Calculated properties

Task: estimate the PBEsol result for a (110) slab of Mg-Pd-Al compound MgPd5Al4 (P4/mmm, no. 123) (8.6 Å slab).
Answer: DOS within ~0.2 eV of EF 0.404 states/eV per atom

Q: What does r2SCAN+D3(BJ)-ATM give for Zr3N (R-3c)?
A: The DOS within ~0.2 eV of EF is 0.754 states/eV per atom.

Task: estimate the r2SCAN+SOC result for a (11-20) slab of Be-Hf compound Be2Hf (P6/mmm, no. 191) (15.1 Å slab).
Answer: DOS within ~0.2 eV of EF 0.728 states/eV per atom

Task: estimate the HSE06 result for calcium rhodium cobalt phosphide (CaRhCoP2) (I-4m2, no. 119).
Answer: DOS within ~0.2 eV of EF 0.333 states/eV per atom, electron spin polarization in an energy window around EF 20.55 % and maximum atom-resolved spin moment 1.388 Bohr magnetons

Task: estimate the HSE12 result for a (11-20) surface slab of Pt-Ni-Ag compound Pt2NiAg (roughly 8 Å in thickness, outermost Ag sites occupied by Au).
Answer: DOS within ~0.2 eV of EF 0.209 states/eV per atom, electron spin polarization in an energy window around EF -23.56 % and maximum atom-resolved spin moment 1.541 Bohr magnetons

Task: estimate the HISS result for the (10-10) surface of Y2Ir3Ga (P63/mmc) (4.7 Å film).
Answer: DOS within ~0.2 eV of EF 0.556 states/eV per atom

Q: What does PBEsol give for a (11-20) slab of Co-Ag-Cu compound Co2Ag2Cu (R3m, no. 160) (4.0 Å slab)?
A: The DOS within ~0.2 eV of EF is 0.912 states/eV per atom, the electron spin polarization in an energy window around EF is -66.98 % and the maximum atom-resolved spin moment is 1.929 Bohr magnetons.

Q: What does HSE06 give for a (110) slab of Ti-Ni compound Ti5Ni3 (P4/mmm, no. 123) (6.3 Å slab)?
A: The DOS within ~0.2 eV of EF is 0.705 states/eV per atom.

Task: estimate the LDA result for the (100) surface of Ag2CuIn4 (C2/m) (11.9 Å film).
Answer: DOS within ~0.2 eV of EF 0.368 states/eV per atom

Task: estimate the HSE06 result for the (100) surface of Fe4Co3 (I4/mmm) (7.0 Å film) (remark: doubtful: the cells may be in different spin or electronic states, so their differences needn't come from the stated change).
Answer: DOS within ~0.2 eV of EF 0.274 states/eV per atom, electron spin polarization in an energy window around EF -9.00 % and maximum atom-resolved spin moment 3.437 Bohr magnetons

Q: What does LDA give for silver silicide (Ag4Si) (P-421c, no. 114)?
A: The DOS within ~0.2 eV of EF is 0.092 states/eV per atom.

Q: What does r2SCAN give for the Mg-Hf compound Mg3Hf2 (R-3m, no. 166)?
A: The DOS within ~0.2 eV of EF is 0.466 states/eV per atom.

Task: estimate the r2SCAN result for a (110) slab of W-Ir-In compound WIr2In (P4/mmm, no. 123) (4.0 Å slab).
Answer: DOS within ~0.2 eV of EF 0.842 states/eV per atom

Task: estimate the HSE06 result for the (110) surface of Pt5Pd (P4/mmm) (7.8 Å film).
Answer: DOS within ~0.2 eV of EF 0.963 states/eV per atom

Q: What does HSE06 give for the (101) surface of La4Y4Sc (I4/mmm) (9.1 Å film)?
A: The DOS within ~0.2 eV of EF is 1.413 states/eV per atom.

Q: What does r2SCAN+SOC give for a (100) slab of molybdenum boride (MoB) (I41/amd, no. 141) (7.8 Å slab)?
A: The DOS within ~0.2 eV of EF is 0.643 states/eV per atom.